Simulation summary

C10H4Cl2N2S (space group P-1), at 1.5 GPa / B1WC / calculated bandgap 2.32 eV
scheelite SrWO4 / GGA-PBEsol / mean atomic volume 14.4 A^3/atom
CH4N2S (space group P2_1/c), at 2 GPa / LDA / effective mass of electrons 0.93 mₑ
LiAcFeH6 (space group P3m1), -1% uniaxial strain along [0001] / r²SCAN / mean atomic volume 9.8 A^3/atom
TeSe2 (space group C2) / LDA (remark: doubtful: it relaxed to a cell whose proportions differ from the given one's by over 8%) / formation energy from the elements -0.03 eV/atom
C14H14NiO16 (space group P-1) / r²SCAN+rVV10 / formation energy from the elements -0.80 eV/atom
As4N6O (space group Pnnm) / GGA-PBEsol / B0 92 GPa
Li8Cu (space group I4/mmm) / r²SCAN+D3(BJ) / calculated bandgap 0.00 eV
MnCoCd2 (space group P4/mmm) / PBEsol+DMFT / maximum dynamically screened moment of a d shell in the paramagnetic state 3.481 μ_B / largest instantaneous d-shell magnetic moment 3.602 μ_B
Ag2CdSiSe3Te (space group Cm), at 1 GPa / r²SCAN0 / calculated minimum direct energy gap 2.167 eV
TaSiC2 (space group P-4m2) / r²SCAN / lowest optical phonon frequency at Γ (imaginary shown as negative) 200.1 cm-1
Ge5Si3 (space group P-4m2) / WC / mean atomic volume 22.2 A^3/atom
CuGa2PSe2 (space group I-4m2) / r²SCAN / effective mass of electrons 0.09 mₑ
Pd8Ge (space group I4/mmm) / r²SCAN / mean atomic volume 14.8 A^3/atom
VWMn4 (space group P-3m1) / GGA-PBEsol / lowest optical phonon frequency at Γ (imaginary shown as negative) 104.6 cm-1
Pt3Cu4 (space group R3m), at 6 GPa / r²SCAN / (V − V0)/V0 -2.673 %
WMoS2Se2 (space group P-6m2) / GFN1-xTB (tight binding) (remark: doubtful: it relaxed to a cell whose proportions differ from the given one's by over 8%) / elastic modulus C13 10.38 GPa / elastic modulus C33 89.71 GPa / elastic modulus C44 12.07 GPa / isotropic Poisson ratio (VRH) 0.250
Ta3VMoC5 (space group Cm) / r²SCAN / calculated density 11.72 g/cc / mean nearest-neighbor separation 2.143 Å / lattice constant a 9.817 Å / b 4.385 Å / cell parameter along the c axis 6.958 Å / lattice angle β of the conventional cell 134.8 °
Mg2Ta2O7 (space group C2/m) / MACE-MPA-0 (machine-learned potential) / lowest optical phonon frequency at Γ (imaginary shown as negative) 51.30 cm-1
B20 MnSi (space group P2_13) / revTPSS / net magnetic moment μ 0.50 Bohr magnetons per atom [experiment: saturation moment per atom = 0.2 μB (B20, spontaneous moment per Mn; helimagnetic in zero field)]
HgFeC4N4S4 (space group I-4) / r²SCAN / mean atomic volume 19.9 A^3/atom
HfOI2 (space group R3m) / LDA / mean atomic volume 22.6 A^3/atom
C6H16CoN10O8 (space group P-1) / r²SCAN+rVV10 / calculated bandgap 1.94 eV
C2F3N (space group Cmc21), at 3 GPa / r²SCAN+D3(BJ) / effective mass of electrons 2.08 mₑ